Simulation summary

## BaRhIrAs2 (space group I-4m2)
DFT (r2SCAN) results
electric field gradient V_zz at Rh: -0.10 ×10²¹ V/m²

## Sc2RhIrAl4 (space group Amm2)
DFT (r2SCAN) results
electric field gradient V_zz at Ir: -10.1 ×10²¹ V/m²
asymmetry parameter η of the Ir EFG tensor: 0.04
Ir quadrupolar coupling magnitude: 199 MHz
highest-frequency Ir NQR line: 99.7 MHz

## Nb5Pd4Pt (space group P4/mmm)
DFT (r2SCAN) results
electric field gradient V_zz at Pt: -9.42 ×10²¹ V/m²
asymmetry parameter η of the Pt EFG tensor: 0.00

## LaPdPt2 (space group P4/mmm)
DFT (r2SCAN) results
electric field gradient V_zz at Pt: -19.3 ×10²¹ V/m²
asymmetry parameter η of the Pt EFG tensor: 0.21

## HfPtGa6 (space group R-3m)
DFT (r2SCAN) results
electric field gradient V_zz at Pt: 0.50 ×10²¹ V/m²
asymmetry parameter η of the Pt EFG tensor: 0.00

## TlCuHg2F8 (space group P-1)
r2SCAN+U results
electric field gradient V_zz at Hg: -7.21 ×10²¹ V/m²
asymmetry parameter η of the Hg EFG tensor: 0.40
Hg quadrupolar coupling magnitude: 67.5 MHz
highest-frequency Hg NQR line: 34.6 MHz

## SrYAuSe3 (space group C2/m)
r2SCAN+rVV10 results
electric field gradient V_zz at Au: 12.2 ×10²¹ V/m²
asymmetry parameter η of the Au EFG tensor: 0.21
Au quadrupolar coupling magnitude: 161 MHz
highest-frequency Au NQR line: 81.0 MHz

## Sr8Ag2Zn (space group C2/m)
DFT (r2SCAN) results
electric field gradient V_zz at Ag: -1.54 ×10²¹ V/m²
asymmetry parameter η of the Ag EFG tensor: 0.34
electric field gradient V_zz at Zn: -0.99 ×10²¹ V/m²
asymmetry parameter η of the Zn EFG tensor: 0.79
Zn quadrupolar coupling magnitude: 2.91 MHz
highest-frequency Zn NQR line: 0.795 MHz

## Mg3Ag3Au2 (space group Pmmm)
DFT (r2SCAN) results
electric field gradient V_zz at Au: -5.83 ×10²¹ V/m²
asymmetry parameter η of the Au EFG tensor: 0.43
Au quadrupolar coupling magnitude: 77.1 MHz
highest-frequency Au NQR line: 39.7 MHz

## Ta2Ni2Ir (space group P4/mbm)
DFT (r2SCAN) results
electric field gradient V_zz at Ta: 4.63 ×10²¹ V/m²
asymmetry parameter η of the Ta EFG tensor: 0.96
highest-frequency Ta NQR line: 68.5 MHz

## LaRhPt (space group P-6m2)
DFT (r2SCAN) results
electric field gradient V_zz at Pt: 10.1 ×10²¹ V/m²
asymmetry parameter η of the Pt EFG tensor: 0.00

## YMnIrSi2 (space group I-4m2)
DFT (r2SCAN) results
electric field gradient V_zz at Mn: -0.60 ×10²¹ V/m²
asymmetry parameter η of the Mn EFG tensor: 0.79

## Ag5Au (space group P4/mmm)
DFT (r2SCAN) results
electric field gradient V_zz at Au: 4.83 ×10²¹ V/m²
asymmetry parameter η of the Au EFG tensor: 0.00
Au quadrupolar coupling magnitude: 63.8 MHz
highest-frequency Au NQR line: 31.9 MHz

## La3Ni7Au2 (space group R-3m)
DFT (r2SCAN) results
electric field gradient V_zz at Au: -29.2 ×10²¹ V/m²
asymmetry parameter η of the Au EFG tensor: 0.00
Au quadrupolar coupling magnitude: 387 MHz
highest-frequency Au NQR line: 193 MHz

## PtV2Te6 (space group C2/m)
r2SCAN+rVV10 results
electric field gradient V_zz at Pt: -9.59 ×10²¹ V/m²
asymmetry parameter η of the Pt EFG tensor: 0.97

## SrLa2Ru (space group R3m)
DFT (r2SCAN) results
electric field gradient V_zz at Sr: 2.47 ×10²¹ V/m²
asymmetry parameter η of the Sr EFG tensor: 0.00
Sr quadrupolar coupling magnitude: 18.2 MHz
highest-frequency Sr NQR line: 3.04 MHz
electric field gradient V_zz at Ru: -3.64 ×10²¹ V/m²
asymmetry parameter η of the Ru EFG tensor: 0.00